Compound & Space group & System & Functional & Result \\
\hline
θ-Al2O3 & C2/m & (001) surface, 10.9 Å film & DFT (PBEsol) & mean distance to the nearest neighbour 1.768 Å; distance between the film's outermost nuclei 9.913 Å; shortest distance between two atoms 1.710 Å \\
rutile CrO2 & P42/mnm & (100) surface, 11.0 Å film & DFT (PBEsol) & mean distance to the nearest neighbour 1.838 Å; distance between the film's outermost nuclei 10.63 Å; shortest distance between two atoms 1.757 Å \\
AsGePZn & R3m & (11-20)-oriented surface, t_film = 8.0 Å & DFT (PBE) & mean distance to the nearest neighbour 2.383 Å; distance between the film's outermost nuclei 7.034 Å; shortest distance between two atoms 2.354 Å \\
HfPtSe4 & C2/m & two-dimensional (2D) nanosheet, thickness of 2 layers & PBE+D3(BJ) & mean distance to the nearest neighbour 2.573 Å; height between the outermost atoms 9.469 Å; mean spacing of the layers 5.962 Å \\
Pb4S2SnTe3 & R-3m & (11-20)-oriented surface, t_film = 4.4 Å & r2SCAN meta-GGA & mean distance to the nearest neighbour 2.854 Å; distance between the film's outermost nuclei 2.502 Å; shortest distance between two atoms 2.622 Å \\
InTe & Fm-3m & (001) surface, 12.6 Å film & DFT (PBE) & mean distance to the nearest neighbour 3.079 Å; distance between the film's outermost nuclei 10.05 Å; shortest distance between two atoms 3.043 Å \\
AgCd & Pm-3m & (110) surface, 14.1 Å film & DFT (PBEsol) & mean distance to the nearest neighbour 2.882 Å; distance between the film's outermost nuclei 12.29 Å; shortest distance between two atoms 2.873 Å \\
rock-salt ScBi & Fm-3m & (001) surface, 12.0 Å film & DFT (PBEsol) & mean distance to the nearest neighbour 2.933 Å; distance between the film's outermost nuclei 9.278 Å; shortest distance between two atoms 2.883 Å \\
C4CoSc3 & Immm & (0 1 0)-oriented surface, t_film = 10.7 Å & DFT (PBEsol) & mean distance to the nearest neighbour 1.818 Å; distance between the film's outermost nuclei 9.594 Å; shortest distance between two atoms 1.336 Å \\
CrPdSb2 & - & (10-10)-oriented slab, thickness ≈ 7 Å, P substituted for the outermost Sb & DFT (PBEsol) & mean distance to the nearest neighbour 2.494 Å; height between the outermost atoms 4.467 Å; distance from a replaced site to the nearest atom of the rest of the film 2.383 Å \\
L12 MnNi3 & Pm-3m & (1 1 1)-oriented surface, t_film = 6.1 Å & DFT (PBEsol) & mean distance to the nearest neighbour 2.451 Å; distance between the film's outermost nuclei 4.156 Å; shortest distance between two atoms 2.446 Å \\
gamma-TiCu & P4/nmm & (001) surface, 11.7 Å film & r2SCAN meta-GGA & mean distance to the nearest neighbour 2.571 Å; distance between the film's outermost nuclei 9.849 Å; shortest distance between two atoms 2.537 Å \\
PdP2 & C2/c & (001) surface, 9.9 Å film & DFT (PBEsol) & mean distance to the nearest neighbour 2.228 Å; distance between the film's outermost nuclei 8.672 Å; shortest distance between two atoms 2.167 Å \\
AlN6Sc5 & C2/m & (1 0 0)-oriented surface, t_film = 20.1 Å & DFT (PBE) & mean distance to the nearest neighbour 2.172 Å; distance between the film's outermost nuclei 17.71 Å; shortest distance between two atoms 2.102 Å \\
FeNi & P-6m2 & (11-20)-oriented surface, t_film = 6.2 Å & DFT (PBEsol) & mean distance to the nearest neighbour 2.408 Å; distance between the film's outermost nuclei 4.899 Å; shortest distance between two atoms 2.395 Å \\
GePbSi4 & P3m1 & (11-20)-oriented surface, t_film = 6.1 Å & DFT (PBE) & mean distance to the nearest neighbour 2.411 Å; distance between the film's outermost nuclei 5.188 Å; shortest distance between two atoms 2.302 Å \\
Cd2SeTe & P3m1 & (11-20)-oriented surface, t_film = 9.1 Å & DFT (PBE) & mean distance to the nearest neighbour 2.681 Å; distance between the film's outermost nuclei 7.545 Å; shortest distance between two atoms 2.604 Å \\
S2Se2TeZn5 & R3m & (11-20)-oriented surface, t_film = 4.0 Å & DFT (PBE) & mean distance to the nearest neighbour 2.342 Å; distance between the film's outermost nuclei 2.941 Å; shortest distance between two atoms 2.267 Å \\
Al2InP3 & Imm2 & (1 0 0)-oriented surface, t_film = 5.9 Å & r2SCAN meta-GGA & mean distance to the nearest neighbour 2.365 Å; distance between the film's outermost nuclei 4.480 Å; shortest distance between two atoms 2.308 Å \\
NiPd5 & P-3m1 & (10-10)-oriented surface, t_film = 4.8 Å & DFT (PBE) & mean distance to the nearest neighbour 2.577 Å; distance between the film's outermost nuclei 3.716 Å; shortest distance between two atoms 2.391 Å \\
AlInN2 & P4/mmm & (110) surface, 8.8 Å film & DFT (PBEsol) & mean distance to the nearest neighbour 2.095 Å; distance between the film's outermost nuclei 6.864 Å; shortest distance between two atoms 1.980 Å \\
rutile TiO2 & P42/mnm & (100) surface, 6.9 Å film & DFT (PBEsol) & mean distance to the nearest neighbour 1.869 Å; distance between the film's outermost nuclei 6.464 Å; shortest distance between two atoms 1.842 Å \\
galena (PbS) & Fm-3m & (0 0 1)-oriented surface, t_film = 11.8 Å & DFT (PBEsol) & mean distance to the nearest neighbour 2.738 Å; distance between the film's outermost nuclei 8.728 Å; shortest distance between two atoms 2.729 Å \\
D022 Pd3Ta & I4/mmm & (1 0 0)-oriented surface, t_film = 3.9 Å & DFT (PBE) & mean distance to the nearest neighbour 2.636 Å; distance between the film's outermost nuclei 2.633 Å; shortest distance between two atoms 2.595 Å \\
Pt2Si3 & P63/mmc & (11-20) surface, 7.9 Å film & DFT (PBE) & mean distance to the nearest neighbour 2.400 Å; distance between the film's outermost nuclei 5.926 Å; shortest distance between two atoms 2.348 Å \\
CdPt2Sn & P-6m2 & (11-20)-oriented surface, t_film = 8.3 Å & DFT (PBE) & mean distance to the nearest neighbour 2.709 Å; distance between the film's outermost nuclei 6.160 Å; shortest distance between two atoms 2.677 Å \\
GaPO4 & I-4 & (100) surface, 7.4 Å film & DFT (PBEsol) & mean distance to the nearest neighbour 1.590 Å; distance between the film's outermost nuclei 6.734 Å; shortest distance between two atoms 1.461 Å \\
LaSr & P-6m2 & (11-20)-oriented surface, t_film = 9.6 Å & DFT (PBEsol) & mean distance to the nearest neighbour 3.603 Å; distance between the film's outermost nuclei 8.502 Å; shortest distance between two atoms 3.345 Å \\
AgInTi2 & P4mm & (1 1 0)-oriented surface, t_film = 9.3 Å & DFT-LDA & mean distance to the nearest neighbour 2.671 Å; distance between the film's outermost nuclei 7.811 Å; shortest distance between two atoms 2.559 Å \\
Hf2Ge & I4/mcm & (101) surface, 8.2 Å film & DFT (PBEsol) & mean distance to the nearest neighbour 2.746 Å; distance between the film's outermost nuclei 6.595 Å; shortest distance between two atoms 2.645 Å \\
L12 Cu3Au & Pm-3m & (111) surface, 8.8 Å film & DFT (PBE) & mean distance to the nearest neighbour 2.628 Å; distance between the film's outermost nuclei 6.665 Å; shortest distance between two atoms 2.599 Å \\
CdHgS2 & R3m & (11-20)-oriented surface, t_film = 6.2 Å & DFT (PBEsol) & mean distance to the nearest neighbour 2.476 Å; distance between the film's outermost nuclei 4.481 Å; shortest distance between two atoms 2.446 Å \\